## gas-phase ligand-exchange reaction TaF5 + SiCl(CH3)3 → TaClF4 + SiF(CH3)3
transition-state theory with Eckart tunneling on PBE0-D3(BJ)//ωB97X-D3(BJ) results
remark: not checked against measurements
log10 of the bimolecular rate constant in cm³/(molecule·s) at 100 °C (high-pressure limit): -20.0
log10 of the bimolecular rate constant in cm³/(molecule·s) at 200 °C (high-pressure limit): -18.9
log10 of the bimolecular rate constant in cm³/(molecule·s) at 300 °C (high-pressure limit): -18.2
log10 of the bimolecular rate constant in cm³/(molecule·s) at 400 °C (high-pressure limit): -17.7

## a-InZnO (In:Zn = 1:3), Zn atom (bonded to 5 O; 3.75 Å from the defect) at interstitial H (charge -1; as H on metal; nearest metals Zn at 1.6 Å, Zn at 1.7 Å, Zn at 2.0 Å, Zn at 2.6 Å and Zn at 3.4 Å)
LAK on r2SCAN geometries results
remark: such values missed their lab check; a learned potential made the glass; usually not the lowest form at this charge; the sign means little, as η is near 1
⁶⁷Zn NMR quadrupolar coupling parameter C_Q: -17.1 MHz